Compound, Symmetry, System, Method, Remark, Energy of substitution [eV]
LaRh₆SbSi₃, "P6̄m2, no. 187", "lead atom occupying a silicon lattice site, 1 of 9 replaced", PET-OMat-S (machine-learned potential), -, 2.10
Ge₂PdYZn, "I4̄m2, no. 119", "aluminum atom occupying a germanium lattice site, 1 of 10 replaced", PBEsol, -, -0.08
spinel Ga₂O₄Zn, -, "arsenic atom occupying a gallium lattice site, 1 of 8 replaced", GAM, doubtful: it includes the strain energy of another functional's geometry, 3.21
HfS₃, "P2₁/m, no. 11", "copper atom occupying a sulfur lattice site (site 1 of 3), 1 of 24 replaced", vdW-DF3-opt1, doubtful: it includes the strain energy of another functional's geometry, 1.04